formula & symmetry & system & theory & remark & result \\
\hline
MnNi2Al & Fm-3m & Cr substituting for Mn, 12.5% Cr & PBEsol & - & electronic density of states near the Fermi level (within about 0.4 eV) 0.722 states/eV per atom; DOS spin polarization near E_F -22.23 %; net spin magnetisation per cell 31.41 μB; largest single-site spin moment (m_max) 3.183 μB \\
Pd5InP & P4/mmm & Se substituting for P, 1 in 4 & WC & - & electronic density of states near the Fermi level (within about 0.4 eV) 0.270 states/eV per atom \\
TiMo2SiC4 & P3m1 & - & vdW-DF-cx & - & electronic density of states near the Fermi level (within about 0.4 eV) 0.497 states/eV per atom \\
orthorhombic ZrSi2 & Cmcm & neutral B_i, calculated in a cell of 30 atoms & r2SCAN & - & electronic density of states near the Fermi level (within about 0.4 eV) 0.350 states/eV per atom \\
trigonal TaNb2CN2 & P3m1 & - & LAK & - & electronic density of states near the Fermi level (within about 0.4 eV) 0.377 states/eV per atom \\
Bi2InSbTe6 & Cm & - & vdW-DF-cx & - & electronic density of states near the Fermi level (within about 0.4 eV) 0.178 states/eV per atom \\
monoclinic HfZr2Ti2N5 & Cm & neutral V_Zr (site 2 of 2), calculated in a cell of 30 atoms & PBEsol & - & electronic density of states near the Fermi level (within about 0.4 eV) 0.292 states/eV per atom \\
TaSe2 & - & Sb substituting for Ta in a sheet, 25% Sb & PBE & doubtful & electronic density of states near the Fermi level (within about 0.4 eV) 0.447 states/eV per atom \\